| Compound | Space group | System | Method | Remark | Result |
|---|---|---|---|---|---|
| CsCl-type InRh | - | tin atom occupying an indium lattice site, 1 in 16 | r2SCAN meta-GGA | - | cell parameter a 3.206 Å; average distance from the impurity site to the 8 nearest atoms 2.737 Å; lattice volume change on a per-atom basis 0.125 % |
| trigonal Zn6Y2Ge3 | P31m | neutral germanium vacancy, 33-atom cell, from the pure elements | r²SCAN+SOC | doubtful: it includes the strain energy of another functional's geometry | formation enthalpy 1.45 eV |